Computed values

Crystal; Space group; System; observed; Functional; Remark; Result
tellurium-I (0001); -; thickness t = 6.0 Å; -; PBE; -; distance between the film's outermost nuclei 3.384 Å
K₃CsCl₄; R3̄m; -; -; PBE; -; lowest optical phonon at the zone centre (negative if imaginary) 43.04 cm⁻¹
Al₂SeS; R3m; -; -; PBEsol+D3; -; formation energy -0.8 eV/atom
TaTi2Se6; C2/m; sheet, 2 layers; -; rVV10; -; work function 5.2 eV
3R-molybdenum(IV) selenide; R3m; -; MoSe2 (2H, P63/mmc): smallest direct gap 1.69 eV (single crystal, 77 K, A exciton series limit, E perpendicular to c, exciton absorption series); HSEsol; -; computed smallest direct gap 2.107 eV
InGaP2; P3m1; Ru substituting for Ga (site 1 of 3), 1 in 9; -; PBE; doubtful; "net spin moment of the cell 0.334 μB; largest spin moment on one atom 0.158 μB"
AlGaIn₂Sb₂As₂; Pmm2; -; -; PBE; -; highest zone-centre vibration of the computed cell 307.9 cm⁻¹
BP; -; neutral B-on-P antisite in a sheet, 32-atom cell; -; PBE; -; "height between the outermost atoms 0.000 Å; mean outward shift of the defect site's first shell of neighbours -0.127 Å; largest shift of a host atom 0.127 Å"
rock salt hafnium(III) nitride (001); -; thickness t = 6.8 Å; -; SevenNet-0 (machine-learned potential); -; surface energy 1.3 J/m2
AlInN₂; P3m1; neutral N-site vacancy (V_N) (next to 1 Al and 3 In), 36-atom host supercell; -; r2SCAN+D3(BJ); doubtful; "net spin moment of the cell 0.469 μB; largest spin moment on one atom 0.023 μB"
nickel monoselenide; P4/nmm; -; NiSe (phase not stated): formation enthalpy -14.1 kcal/mol (298 K); LDA; -; formation energy -0.2 eV/atom
PdPtSi (110); F4̄3m; thickness t = 4.1 Å; -; PBE; -; surface energy 1.3 J/m2
trigonal dititanium carbide (112̄0); R3̄m; thickness t = 4.6 Å; -; PBE; -; density of states within about 0.2 eV of the Fermi level 1.223 states/eV per atom
GaInPAs; P3m1; -; -; GFN1-xTB (tight binding); -; "shear modulus (Hill average) 27.08 GPa; Young's modulus (Hill average) 71.27 GPa; elastic constant C11 99.63 GPa; elastic constant C12 46.44 GPa; elastic constant C13 39.16 GPa; elastic constant C33 134.2 GPa"
spinel cadmium indium oxide; -; -; -; PBEsol; doubtful; static dielectric constant 11
Sn₃Sr₂BaO₉; P3̄m1; -; -; PBE; doubtful; hole mass (harmonic mean over directions) 1.022 m_e
Be₃MgO₄; Cm; -; -; PBE; -; volume 8 Å³/atom
hafnium zirconate (010); Pmmn; thickness t = 7.2 Å; -; HSE06@PBE; -; computed band gap 5.5 eV
Ga2Se3; -; (010) film, about 12 Å thick; -; revPBE+D3(BJ); -; electron affinity 3.9 eV
ZnMgO₂; Cm; Cu substitutional on Zn (Cu_Zn) (site 3 of 3), Cu doping level: 16.7%; -; r2SCAN; -; "lattice constant a 10.76 Å; lattice constant b 3.274 Å; lattice constant c 8.794 Å; mean distance from the doped site to its 4 nearest neighbours 1.974 Å; change in volume per atom -0.297 %"
Ta₂Nb₄C₃ (100); C2/m; thickness t = 8.1 Å; -; AM05; -; density of states within about 0.2 eV of the Fermi level 0.901 states/eV per atom
ReK₂ICl₅; I4mm; -; -; AM05; -; largest spin moment on one atom 2.318 μB
Ge₆Si₃C; Cm; -; -; GFN1-xTB (tight binding); -; energy of mixing from Ge3Si2 and Ge3C2 in the Cm structure 73.38 meV/atom
hexagonal close-packed metallic silver (112̄0); -; thickness t = 7.2 Å; Ag (Fm-3m): mean surface energy 1.14 J/m² (crystal-vapor); BLYP; doubtful: it includes the strain energy of another functional's geometry; surface energy 0.4 J/m2